DFT results

the reaction Rh(acac)(cod)* → Rh(cyclo[CCH2CH2CHCHCH2CH2CH])(acac)* + H* on Rh(211) precovered with 1.1 acac per nm² (1.78 nm² cell, acac: acetylacetonate, cod: 1,5-cyclooctadiene) was studied in rev-vdW-DF2, where its r(C···H) of the scissile bond in the transition structure equals 1.61 Å, its magnitude of the imaginary vibrational wavenumber at the saddle point, slab kept rigid equals 730 cm⁻¹, its q<sub>Bader</sub>(ads) at the TS equals -0.45 e and its zero-point energy correction to the forward activation energy equals -0.12 eV.

Within rev-vdW-DF2, the reaction Ir(CH2CHCHCH2)(Cp)* → Ir(CH2CHCHCH)(Cp)* + H* on Ir(100) is found to have a r(C···H) of the scissile bond in the transition structure of 1.78 Å, a magnitude of the imaginary vibrational wavenumber at the saddle point, slab kept rigid of 296 cm⁻¹, a q<sub>Bader</sub>(ads) at the TS of 0.54 e and a zero-point energy correction to the forward activation energy of -0.08 eV.

Within rev-vdW-DF2, the reaction CH3OH* → CH2OH* + H* on Ru(0001) precovered with 1.3 cod per nm² (1.59 nm² cell, cod: 1,5-cyclooctadiene) is found to have a r(C···H) of the scissile bond in the transition structure of 1.48 Å, a magnitude of the imaginary vibrational wavenumber at the saddle point, slab kept rigid of 952 cm⁻¹, a q<sub>Bader</sub>(ads) at the TS of -0.19 e and a zero-point energy correction to the forward activation energy of -0.17 eV.

the cyclo[CH(CH<sub>2</sub>CH<sub>3</sub>)CH<sub>2</sub>CH<sub>2</sub>CH<sub>2</sub>CH<sub>2</sub>](a) → cyclo[C(CH<sub>2</sub>CH<sub>3</sub>)CH<sub>2</sub>CH<sub>2</sub>CH<sub>2</sub>CH<sub>2</sub>](a) + H(a) step on a Ni<sub>2</sub>Al<sub>3</sub>(10-11) slab with Al termination was studied in rev-vdW-DF2, where its r(C···H) of the scissile bond in the transition structure equals 1.69 Å, its magnitude of the imaginary vibrational wavenumber at the saddle point, slab kept rigid equals 1157 cm⁻¹, its q<sub>Bader</sub>(ads) at the TS equals -0.97 e and its zero-point energy correction to the forward activation energy equals -0.21 eV.